Computed values

| Compound | Case | Method | Remark | Result |
|---|---|---|---|---|
| antiparallel bilayer of ZrSe2 on GaSe midway between AbbA BaC and AbbA CbA stacking | atomic planes listed from the bottom, A/B/C for anions, layers strained to share one in-plane unit cell | optB86b-vdW | not checked against measurements; sensitive to the choice of valence shells | stacking energy relative to AbbA BaC 4.39 meV per unit cell; vertical distance between the nearest atomic planes of adjacent layers 3.219 Å |
| AbbA CbA-stacked antiparallel heterobilayer of CdBr2 on InSe | atomic planes listed from the bottom, A/B/C for anions, layers strained to share one in-plane unit cell | r²SCAN+rVV10 | not checked against measurements | stacking energy relative to AbbA BaC 1.34 meV per unit cell; vertical distance between the nearest atomic planes of adjacent layers 3.165 Å; potential step ΔV (upper minus lower vacuum) 77.4 mV; wavenumber of the rigid-layer shear mode 12.9 cm⁻¹; interlayer breathing mode frequency in the rigid-layer approximation 23.7 cm⁻¹; Δn_e transferred from the lower to the upper layer -1.95 ×10¹² cm⁻² |